First-principles data

1. La2CuCoO6 (R-3): r²SCAN formation energy per atom -2.42 eV per atom
2. Li<sub>2</sub>LuBO<sub>4</sub> (No. 121): r²SCAN magnetization M 0.00 μB/atom